Simulation summary

Task: estimate the r²SCAN result for InPt<sub>2</sub>SbTi<sub>2</sub> (space group I-42d) (T/K = 600).
Answer: phonon frequency below which 50% of the heat is carried for a grain size of 100 nm 62 cm⁻¹ and phonon frequency below which 90% of the heat is carried for a grain size of 100 nm 139 cm⁻¹

Q: What does r2SCAN+rVV10 give for La4N2Te2Se (space group C2/m) (at 600 K)?
A: The phonon frequency below which 50% of the heat is carried for a grain size of 100 nm is 59 cm⁻¹ and the phonon frequency below which 90% of the heat is carried for a grain size of 100 nm is 369 cm⁻¹.

Task: estimate the r²SCAN result for Ba<sub>3</sub>MgO<sub>9</sub>Ru<sub>2</sub> (space group P6<sub>3</sub>/mmc) (T/K = 300).
Answer: phonon frequency below which 50% of the heat is carried for a grain size of 100 nm 65 cm⁻¹ and phonon frequency below which 90% of the heat is carried for a grain size of 100 nm 245 cm⁻¹

Q: What does r2SCAN+rVV10 give for BaMgSe2 (space group Pnma) (at 300 K)?
A: The phonon frequency below which 50% of the heat is carried for a grain size of 100 nm is 52 cm⁻¹ and the phonon frequency below which 90% of the heat is carried for a grain size of 100 nm is 128 cm⁻¹.

Q: What does r²SCAN give for antifluorite sodium sulphide (space group Fm-3m) (T/K = 300)?
A: The phonon frequency below which 50% of the heat is carried for a grain size of 100 nm is 114 cm⁻¹ and the phonon frequency below which 90% of the heat is carried for a grain size of 100 nm is 182 cm⁻¹.

Task: estimate the r2SCAN+U result for NbO<sub>8</sub>V<sub>3</sub> (space group Cm) (T/K = 600).
Answer: phonon frequency below which 50% of the heat is carried for a grain size of 100 nm 84 cm⁻¹ and phonon frequency below which 90% of the heat is carried for a grain size of 100 nm 323 cm⁻¹

Task: estimate the r²SCAN result for Al<sub>2</sub>As<sub>2</sub>CaO<sub>7</sub> (space group R32) (T/K = 300).
Answer: phonon frequency below which 50% of the heat is carried for a grain size of 100 nm 79 cm⁻¹ and phonon frequency below which 90% of the heat is carried for a grain size of 100 nm 183 cm⁻¹

Task: estimate the r2SCAN+rVV10 result for Sr2GaSbSe5 (space group Cmc21) (at 300 K).
Answer: phonon frequency below which 50% of the heat is carried for a grain size of 100 nm 41 cm⁻¹ and phonon frequency below which 90% of the heat is carried for a grain size of 100 nm 122 cm⁻¹

Task: estimate the r²SCAN result for alpha-magnesium nitride (T/K = 600).
Answer: phonon frequency below which 50% of the heat is carried for a grain size of 100 nm 118 cm⁻¹ and phonon frequency below which 90% of the heat is carried for a grain size of 100 nm 279 cm⁻¹

Task: estimate the r²SCAN result for Ca3AsN (space group Pnma) (at 600 K).
Answer: phonon frequency below which 50% of the heat is carried for a grain size of 100 nm 165 cm⁻¹ and phonon frequency below which 90% of the heat is carried for a grain size of 100 nm 399 cm⁻¹

Q: What does r²SCAN give for ZnPdScO4 (space group C2/c) (at 300 K)?
A: The phonon frequency below which 50% of the heat is carried for a grain size of 100 nm is 88 cm⁻¹ and the phonon frequency below which 90% of the heat is carried for a grain size of 100 nm is 218 cm⁻¹.

Task: estimate the r²SCAN result for LiCaMgSiN3 (space group C2/m) (at 600 K).
Answer: phonon frequency below which 50% of the heat is carried for a grain size of 100 nm 131 cm⁻¹ and phonon frequency below which 90% of the heat is carried for a grain size of 100 nm 479 cm⁻¹